{"formula": "HgGa2Si6Se2", "sg": "R-3m", "xc": "HSE06 with spin-orbit coupling where it matters, over all directions", "m_e* [mₑ]": 0.43}
{"formula": "stannic pyrophosphate (SnP2O7)", "sg": "P2_1/c", "xc": "r2SCAN", "m_e* [mₑ]": 0.72}
{"formula": "AlB4P4N", "sg": "R3m", "xc": "HSE06 with spin-orbit coupling where it matters, over all directions", "m_e* [mₑ]": 0.40}
{"formula": "HfSeS", "sg": "P2_1/m", "case": "carriers: electrons", "xc": "HSE06 with spin-orbit coupling where it matters, over all directions", "m_e* [mₑ]": 0.68}
{"formula": "ZnGa2GeN4", "sg": "I-4", "xc": "HSE06 with spin-orbit coupling where it matters, over all directions", "m_e* [mₑ]": 0.21}
{"formula": "Ge2SeS", "sg": "P21/m", "xc": "r2SCAN+D4, without spin-orbit coupling, over all directions", "m_e* [mₑ]": 0.44}
{"formula": "InZrSe3", "sg": "R-3", "xc": "r2SCAN, without spin-orbit coupling, over all directions", "m_e* [mₑ]": 0.70}
{"formula": "AgCl", "sg": "P4/nmm", "xc": "r2SCAN+rVV10, without spin-orbit coupling, over all directions", "m_e* [mₑ]": 0.28, "measured": "AgCl (Fm-3m): electron mass = 0.43 m_e (polaron)"}
{"formula": "lithium metagallate (LiGaO2)", "sg": "Pmc2_1", "xc": "r2SCAN", "m_e* [mₑ]": 0.39}
{"formula": "TlYTe4", "sg": "P4/nbm", "xc": "r2SCAN+rVV10, without spin-orbit coupling, over all directions", "m_e* [mₑ]": 0.34}
{"formula": "RuSiSe", "sg": "Pmn2_1", "xc": "HSE06 with spin-orbit coupling where it matters, over all directions", "m_e* [mₑ]": 0.72}
{"formula": "Sr3PbS4", "sg": "I4/mmm", "case": "carriers: both", "xc": "HSE06 with spin-orbit coupling where it matters", "m_e* [mₑ]": 0.21}
{"formula": "Zn2SnSiN4", "sg": "Pc", "xc": "r2SCAN, without spin-orbit coupling, over all directions", "m_e* [mₑ]": 0.23}
{"formula": "Ba2PbTiO6", "sg": "Amm2", "xc": "r2SCAN, without spin-orbit coupling, over all directions", "m_e* [mₑ]": 0.50}
{"formula": "RuBeSi", "sg": "I4mm", "xc": "HSE06 with spin-orbit coupling where it matters, over all directions", "m_e* [mₑ]": 0.66}
{"formula": "antimony telluride iodide (SbTeI)", "sg": "Pnma", "case": "carriers: electrons", "xc": "HSE06 with spin-orbit coupling where it matters, over all directions", "m_e* [mₑ]": 0.39}
{"formula": "NaInGeO4", "sg": "Pnma", "case": "carriers: electrons", "xc": "HSE06 with spin-orbit coupling where it matters", "m_e* [mₑ]": 0.33}
{"formula": "chalcopyrite zinc germanium diphosphide", "xc": "HSE06 with spin-orbit coupling where it matters", "m_e* [mₑ]": 0.38}